{"compound": "spinel Al2HgS4", "system": "H_{i} defect", "method": "r²SCAN, against HSE06's band edges", "acceptor ionisation energy (E_A − E_V) [eV]": 2.37}
{"compound": "AlGa4As5", "space_group": "Cmc21", "system": "Zn_{Ga} defect", "method": "a hydrogen-like model (on r²SCAN+rVV10's band mass)", "remark": "a hydrogen-like estimate", "acceptor ionisation energy (E_A − E_V) [eV]": 0.05, "deepest defect level measured from the nearest band edge [eV]": 0.05}